Computed values

Task: estimate the r²SCAN result for Y3Ni8Sn (R3m).
Answer: mean Bader basin volume (Y) 14.1 Å³, mean Bader basin volume (Ni) 14.3 Å³ and mean Bader basin volume (Sn) 19.9 Å³

Q: What does r²SCAN give for orthorhombic Zr2Co3Pt3 (Pmmm)?
A: The mean Bader basin volume (Zr) is 11.7 Å³, the mean Bader basin volume (Co) is 12.3 Å³ and the mean Bader basin volume (Pt) is 19.1 Å³.

Task: estimate the r2SCAN+rVV10 result for orthorhombic Sr2AlSnSe5 (Cmc21).
Answer: mean Bader basin volume (Sr) 19.3 Å³, mean Bader basin volume (Al) 6.2 Å³, mean Bader basin volume (Sn) 20.6 Å³ and mean Bader basin volume (Se) 34.7 Å³

Task: estimate the r²SCAN result for Y2Al3Si (Pmm2).
Answer: mean Bader basin volume (Y) 16.9 Å³, mean Bader basin volume (Al) 16.6 Å³ and mean Bader basin volume (Si) 31.9 Å³

Task: estimate the r²SCAN result for tetragonal Cr3Pd12Al (P4/mmm).
Answer: mean Bader basin volume (Cr) 10.7 Å³, mean Bader basin volume (Pd) 16.3 Å³ and mean Bader basin volume (Al) 7.1 Å³

Task: estimate the r2SCAN+rVV10 result for monoclinic Tl2InI5 (Cm).
Answer: mean Bader basin volume (Tl) 37.6 Å³, mean Bader basin volume (In) 19.7 Å³ and mean Bader basin volume (I) 49.0 Å³

Task: estimate the r²SCAN result for monoclinic TiNi6Zn3 (P21/m).
Answer: mean Bader basin volume (Ti) 9.2 Å³, mean Bader basin volume (Ni) 12.2 Å³ and mean Bader basin volume (Zn) 11.1 Å³

Task: estimate the r²SCAN result for orthorhombic La4PdGe3 (Pmm2).
Answer: mean Bader basin volume (La) 25.2 Å³, mean Bader basin volume (Pd) 28.9 Å³ and mean Bader basin volume (Ge) 28.8 Å³

Q: What does r2SCAN+rVV10 give for triclinic C20H6F10N2O2 (P-1)?
A: The mean Bader basin volume (C) is 8.8 Å³, the mean Bader basin volume (H) is 5.3 Å³, the mean Bader basin volume (O) is 16.4 Å³, the mean Bader basin volume (N) is 12.8 Å³ and the mean Bader basin volume (F) is 15.2 Å³.

Q: What does r²SCAN give for RuZn13 (C2/m)?
A: The mean Bader basin volume (Ru) is 17.0 Å³ and the mean Bader basin volume (Zn) is 14.2 Å³.

Task: estimate the r²SCAN result for Ba2In3Ge (Pmm2).
Answer: mean Bader basin volume (Ba) 31.1 Å³, mean Bader basin volume (In) 35.5 Å³ and mean Bader basin volume (Ge) 34.7 Å³

Task: estimate the r2SCAN+rVV10 result for monoclinic Hg3SeS (P21/m).
Answer: mean Bader basin volume (Hg) 27.2 Å³, mean Bader basin volume (Se) 31.0 Å³ and mean Bader basin volume (S) 25.1 Å³

Task: estimate the r2SCAN+rVV10 result for C18H16N2S4 (P21/c).
Answer: mean Bader basin volume (C) 9.9 Å³, mean Bader basin volume (H) 6.3 Å³, mean Bader basin volume (N) 14.7 Å³ and mean Bader basin volume (S) 24.7 Å³

Task: estimate the r²SCAN result for La2IrGa3 (Fmmm).
Answer: mean Bader basin volume (La) 22.8 Å³, mean Bader basin volume (Ir) 28.3 Å³ and mean Bader basin volume (Ga) 21.9 Å³

Q: What does r²SCAN give for tungsten bronze barium sodium niobate (P4bm)?
A: The mean Bader basin volume (Na) is 8.8 Å³, the mean Bader basin volume (Ba) is 23.7 Å³, the mean Bader basin volume (Nb) is 9.0 Å³ and the mean Bader basin volume (O) is 14.3 Å³.

Q: What does r²SCAN give for tetragonal Mg4NiPt5 (P4/mmm)?
A: The mean Bader basin volume (Mg) is 5.1 Å³, the mean Bader basin volume (Ni) is 9.9 Å³ and the mean Bader basin volume (Pt) is 23.9 Å³.

Task: estimate the r²SCAN result for Ag2Au3Sn2 (P-1).
Answer: mean Bader basin volume (Ag) 18.7 Å³, mean Bader basin volume (Au) 21.1 Å³ and mean Bader basin volume (Sn) 19.9 Å³

Task: estimate the r²SCAN result for Sc2RhAl (P4/mmm).
Answer: mean Bader basin volume (Sc) 11.2 Å³, mean Bader basin volume (Rh) 25.2 Å³ and mean Bader basin volume (Al) 24.2 Å³

Q: What does r2SCAN+U+rVV10 give for hexagonal RbVCl3 (P63/mmc)?
A: The mean Bader basin volume (Rb) is 27.8 Å³, the mean Bader basin volume (V) is 10.8 Å³ and the mean Bader basin volume (Cl) is 29.1 Å³.

Task: estimate the r²SCAN result for Ca5MgCu (P4/mmm).
Answer: mean Bader basin volume (Ca) 21.1 Å³, mean Bader basin volume (Mg) 70.2 Å³ and mean Bader basin volume (Cu) 59.0 Å³

Q: What does r2SCAN+rVV10 give for monoclinic AgBi2SnSe4 (P2/m)?
A: The mean Bader basin volume (Ag) is 20.8 Å³, the mean Bader basin volume (Bi) is 25.0 Å³, the mean Bader basin volume (Sn) is 23.1 Å³ and the mean Bader basin volume (Se) is 28.2 Å³.

Task: estimate the r2SCAN+rVV10 result for orthorhombic Cs3NaTe2 (Ibam).
Answer: mean Bader basin volume (Cs) 43.0 Å³, mean Bader basin volume (Na) 11.2 Å³ and mean Bader basin volume (Te) 66.4 Å³

Task: estimate the r²SCAN result for tetragonal SrY (P4/nmm).
Answer: mean Bader basin volume (Sr) 36.2 Å³ and mean Bader basin volume (Y) 48.4 Å³

Task: estimate the r2SCAN+U result for monoclinic Mn5(SO3)2(SO4)(OH)4·2H2O (P21/m).
Answer: mean Bader basin volume (Mn) 10.8 Å³, mean Bader basin volume (H) 2.0 Å³, mean Bader basin volume (S) 9.4 Å³ and mean Bader basin volume (O) 15.5 Å³